Within rev-vdW-DF2, the reaction 2 NiCp2(g) + 3 Al(CH3)3(g) → Ni2Al3(s) + 69/14 CpH(g) + 61/14 CH4(g) (remark: this method missed its lab check, putting depositions too far uphill) is found to have a reaction energy without zero-point or thermal corrections of -5.41 eV, a reaction free energy at 200 °C with each gas at 1 bar of -7.00 eV, a reaction free energy at 300 °C with each gas at 1 bar of -7.34 eV and a reaction free energy at 400 °C with each gas at 1 bar of -7.65 eV.
a free-standing (11-20)-cut membrane of corundum-structured Ga2O3 (R-3c) comprising 4 cationic layers (indices based on a 5.0 × 5.0 × 13.4 Å unit cell, bare surfaces) was studied in r2SCAN+rVV10 (remark: not checked against measurements), where its magnitude of the cation off-centring relative to the anions, parallel to the surface, at the centre of the film equals 0.204 Å and its out-of-plane polar displacement of cations relative to anions at the film centre (magnitude) equals 0.000 Å.
Within rev-vdW-DF2, SiHI3* → SiHI2* + I* on the Si/Ti-terminated C54-TiSi2(131) surface (lattice parameters a < b < c) (remark: this method missed its lab check; it probably has a faster way to split; further bonds break past the saddle) is found to have an activation energy from the adsorbed reactant of 0.03 eV and an apparent activation energy relative to the gas-phase reactant of -2.93 eV.
Within harmonic transition-state theory on rev-vdW-DF2, the reaction SiF4* → SiF3* + F* on Pt(111) (remark: this method missed its lab check on barriers) is found to have a log10 of the forward rate coefficient in s⁻¹ at 200 °C of -0.1, a log10 of the forward rate coefficient in s⁻¹ at 300 °C of 1.9, a log10 of the forward rate coefficient in s⁻¹ at 400 °C of 3.4, a log10 of the reverse reaction rate per site in s⁻¹ at unit coverages and 300 °C of 10.7 and a log10 of the probability of reaction per surface impingement from the gas at 300 °C of -11.3.
Within r²SCAN, a Li-on-Hf substitution in HZO in Cmmm is found to have an unpaired electron count at charge 0 of 1, an unpaired electron count at charge -1 of 0.0, an unpaired electron count at charge -2 of 1 and an unpaired electron count at charge -3 of 0.0.
Within HSE, a complex of a F-on-O substitution and an Al-on-Si substitution in zircon (ZrSiO4) (charge -1, spin 1/2, about Cs symmetry, nucleus: Al with 3 O at 1.70 to 1.71 Å and 1 F at 1.74 Å, part of the defect, 3.86 Å from the atom with the most spin) (remark: the isotropic part lacks core polarization) is found to have an isotropic hyperfine parameter a for ²⁷Al of -0.04 MHz and a ²⁷Al anisotropic hyperfine constant b (A∥ = a + 2b) of 0.27 MHz.
the gas-phase dissociative ionization e⁻ + NiH(iPr-amd) → NiH + iPr-amd⁺ (rearranged) + 2 e⁻ (iPr-amd: N,N'-diisopropylacetamidinato) was studied in PBE0-D3(BJ)//ωB97X-D3(BJ) (remark: not checked against measurements), where its thermochemical threshold at 0 K equals 8.60 eV.
The reaction Si-O + H2S → Si-SH + H-O of one molecule with one Si-O bond in amorphous Si2N2O (at one 1.64 Å bond picked as typical, with the attacked Si bonded to 1 O and 3 N, and the leaving O to 2 Si at an angle of 133° to the bond) was studied in rev-vdW-DF2 on r2SCAN+rVV10 geometries (remark: barely checked against measurements; a learned potential made the glass; probably about 0.2 eV too low, to judge by coupled cluster on molecules; the attacked bond doesn't fully break), where its relative TS energy ΔETS (w.r.t. the gas-phase reactant and guest-free glass) equals 3.78 eV.
Within r2SCAN ΔSCF, an O atom (neighbours Zn at 1.97 Å (which has 4 O), Zn at 1.99 Å (4 O), Zn at 2.09 Å (4 O), In at 2.16 Å (5 O)) in In-Zn-O in the amorphous phase (In:Zn at. ratio 1:2) (quenched sample no. 4, free of defects) (remark: not checked against measurements; a learned potential made the glass) is found to have an O 1s chemical shift in binding energy, referenced to the average of all O sites in the defect-free film of 0.16 eV.
Within r2SCAN+rVV10//rev-vdW-DF2, the CH2CHCHCCH2* → CH2CCHCCH2* + H* step on the (001) face of Al/Cu-terminated η2-CuAl, indexed with b < c < a (remark: not checked against measurements) is found to have an energy of reaction with all species adsorbed separately of 0.84 eV.
Within r²SCAN, a suspended 1.25 nm diameter [0001]-oriented nanowire of Pt2Al3 in P-3m1 (40 atoms/cell, cell formula Al24Pt16, 300 K, I ∥ wire axis) (remark: not checked against measurements) is found to have a ballistic electrical conductance for a chemical potential shift of -0.2 eV of 8.01 G₀, a ballistic electrical conductance for a chemical potential shift of -0.1 eV of 7.16 G₀, a ballistic electrical conductance for a chemical potential shift of +0.1 eV of 8.22 G₀ and a ballistic electrical conductance for a chemical potential shift of +0.2 eV of 7.14 G₀.
Within PBEsol on HSE06 geometries, a Mn-on-Ge substitution in rutile germanium dioxide in P4_2/mnm (charge 0, spin 3/2, about D2h symmetry, nucleus: Ge with 6 O at 1.87 to 1.91 Å, 2.87 Å from the atom with the most spin, mean of 2 alike) (remark: the isotropic part lacks core polarization) is found to have an a_iso(⁷³Ge) of -7.22 MHz and a b(⁷³Ge) (hyperfine tensor with A∥ = a + 2b) of -0.27 MHz.
Within PBEsol ΔSCF on HSE06 geometries, a Si atom (bonded to 3 O at 1.59 to 1.62 Å and 1 N at 1.70 Å; bonded to the added O; 1.1 Å into the amorphous Si4O5N2 from the interface) at interstitial O (charge 0; 0.5 Å into the Si from the interface) in a stack of Si4O5N2 on Si(001) (remark: atoms' shifts narrowly missed their lab check; one small model of the interface; the frozen core made Si's shifts 12% too large in test molecules) is found to have a Si 2p BE shift vs. the same atom without the defect of 0.77 eV, an initial-state part of the defect-induced Si 2p BE shift (same atom, with vs. without the defect) of 0.18 eV and a final-state relaxation contribution to the Si 2p BE shift vs. the same atom with no defect of 0.59 eV.
Within DD-PBE0 on HSE06 geometries, interstitial Pt in alpha-Al2O3 in R-3c (charge -1, spin 1/2, about C1 symmetry, nucleus: Al with 5 O at 1.84 to 1.94 Å, 2.29 Å from the atom with the most spin) (remark: this charge is never the stable one) is found to have a ²⁷Al quadrupolar coupling constant of -11.7 MHz and an atomic spin population (Voronoi partitioning) of 0.073 electrons.
Within ωB97M-V/SMD//B3LYP-D4, the silicon nitride wet-etch step in which water, aided by NH3, cleaves the Si-N bond of the model cluster Si(NHSiH3)(NH2)2-NHSiH3 in aqueous solution (3 additional explicit water molecules, 1 M etchant, associative mechanism) (remark: this method missed its lab check; ωB97M-V's Si-N barriers are far below those from measured etch rates) is found to have a Gibbs energy of activation at 25 °C taken as the largest increase from the reactants or any preceding minimum of 69.7 kJ/mol, a log10(k_Eyring/s⁻¹) per bond at 25 °C with 1 mol/L etchant of 0.6 and a base-10 logarithm of the second-order rate constant per bond in L/(mol·s) from the Eyring equation at 25 °C and infinite dilution of 0.6.
Rh_Ta at a ⟨100⟩-type edge dislocation in tantalum in Im-3m (Burgers vector b = ⟨100⟩, ξ = ⟨011⟩, glide on (011), linear defect density of 1 per 9.3 Å) was studied in GGA-PBEsol (remark: the same calculation in r2SCAN missed its lab check), where its defect–dislocation binding energy, positive for attraction equals 0.83 eV.